Q: What does rev-vdW-DF2 give for the H-transfer step from adsorbed CH$_3$CHCH$_3$ to the W(110) surface, CH$_3$CHCH$_3$* → CH$_3$CCH$_3$* + H*?
A: The r(C···H) of the scissile bond in the transition structure is 1.62 Å, the TS imaginary mode frequency with a frozen slab (absolute value) is 911 1/cm, the Bader charge on the adsorbate in the transition state (net) is -0.72 e and the ZPE difference between transition state and initial state is -0.16 eV.

Q: What does r²SCAN give for the point defect Sn$_{\mathrm{N}}$ in zirconium nitride (ZrN) [Fm$\bar{3}$m]?
A: The partial charge on tin from Bader analysis is -1.41 e, the magnetic moment on the Sn atom is 0.0 μB, the Ω$_{rel}$ is 23.3 Å³, the shortest Sn-Zr interatomic distance is 2.55 Å and the shortest Sn-N interatomic distance is 3.30 Å.

Task: estimate the HSE result for Ir on Mo's site in free-standing monolayer 2H-MoSe2.
Answer: stable defect charge q (E$_F$ = midgap) 0.00 e, most positive stable charge state 1 e and lowest accessible stable charge state q -1 e

Task: estimate the vdW-DF2 result for SiH4 adsorbed on bare Ir(111) (coverage 0.98 per nm², reacted: split into SiH (on Ir) and 3 × H (on Ir), 3 Si-H bonds opened) (remark: the same calculation in r2SCAN+rVV10 missed its lab check).
Answer: ΔE$_{ads}$, reactive, from the gas phase (exothermic < 0) -1.78 eV

Task: estimate the HSE result for La on Hf's site in HfZrO4 [Pc] (polar orthorhombic phase, Hf and Zr in alternate (001) planes, charge +1, spin 1, about C1 symmetry, nucleus: O with 1 O at 2.08 Å, 1 Hf at 2.11 Å, 1 Zr at 2.12 Å and 1 La at 2.32 Å, 5.25 Å from the atom with the most spin) (remark: a lower, rearranged state exists; the defect's images may have set the spin's place).
Answer: principal component of A(¹⁷O) with the smallest absolute value 14.3 MHz, principal component of A(¹⁷O) with the second-largest magnitude 14.6 MHz, largest-magnitude principal value of the ¹⁷O hyperfine tensor -117 MHz and core-polarization contribution to the ¹⁷O isotropic hyperfine coupling constant 37.8 MHz

Q: What does HSE give for wurtzite GaN with Zn on 4.17% of the cation sites and Ti on 4.17% of the cation sites (stress-free, one quasi-random Ga44Zn2Ti2N48 cell) (remark: the same calculation in r2SCAN+rVV10 missed its lab check)?
A: The optical dielectric constant normal to the c-axis is 5.21 and the electronic contribution-only relative permittivity ε$_∞$,33, 3 ∥ c is 5.39.

Task: estimate the detailed balance with unit sticking on rev-vdW-DF2 result for Ti(CH3CH(CH3)O)4 adsorbed on Si-terminated C49-TiSi2(021) (axes a < c < b) (remark: this method missed its lab check on binding energies).
Answer: base-10 logarithm of the desorption rate constant in s⁻¹ at 200 °C 2.6, base-10 logarithm of the desorption rate constant in s⁻¹ at 300 °C 5.9 and base-10 logarithm of the desorption rate constant in s⁻¹ at 400 °C 8.1

Task: estimate the optB88-vdW//r2SCAN+rVV10 result for the reaction O-H* + HfCp2Cl2 → O-Hf(C5H5)Cl2* + CpH (with further changes of bonds; HfCp2Cl2 = dichlorobis(cyclopentadienyl)hafnium) on a-TiO$_2$ (4.1 OH/nm²) (1.46 nm² cell) (remark: not checked against measurements; one patch of a glass that a learned potential made; other bonds change too).
Answer: overall reaction energy, separated reactants to separated products -1.05 eV and gaseous product desorption energy 0.15 eV

Task: estimate the PBE0-D4//rev-vdW-DF2 result for solid Ga(PMe3)ClH2 (molecular crystal, space group P21, 2 formula units per primitive cell) (remark: the same calculation in rev-vdW-DF2 missed its lab check on differences between like compounds; melting and decomposition are ignored; this method overstates metal-organics' vapor pressures, on average over tenfold).
Answer: base-10 logarithm of the vapor pressure in Pa at 25 °C -1.3, base-10 logarithm of the vapor pressure in Pa at 75 °C 1.1, base-10 logarithm of the vapor pressure in Pa at 125 °C 2.8 and T$_{subl}$ at p$_{sat}$ = 1 Torr 377 K

Task: estimate the a collision-limit estimate on r2SCAN-D4//PBE0-D3(BJ) result for the gas-phase reaction Ge(NEtMe)4 → Ge(NEtMe)3 + NEtMe (remark: not checked against measurements).
Answer: upper bound on log10(k∞/s⁻¹) at 200 °C -7.3, upper bound on log10(k∞/s⁻¹) at 300 °C -2.3 and upper bound on log10(k∞/s⁻¹) at 400 °C 1.2

Q: What does PBEsol on r2SCAN geometries give for an extra Sc atom in amorphous Al2O3 (mean over cells' lowest sites) (remark: not checked against measurements; a learned potential made the glass; an electronic state is unsure; charge or spin leaves the guest in some cells; this method may prefer other sites)?
A: The (3+/2+) triple donor level above the valence band is 2.75 eV.

Q: What does r²SCAN give for an O atom (bonded to 1 Ga and 3 Zn; 2.90 Å from the defect) at interstitial H (charge +1; as a hydroxyl; nearest metals Zn at 2.4 Å, In at 2.4 Å, Zn at 2.5 Å, Zn at 2.7 Å and Zn at 2.7 Å) in amorphous InGaZnO_x (In/Ga/Zn molar ratio 1/3/2) (remark: such values missed their lab check; a learned potential made the glass)?
A: The NQCC C_Q for ¹⁷O is -3.08 MHz and the asymmetry η$_Q$ of the quadrupole coupling tensor is 0.31.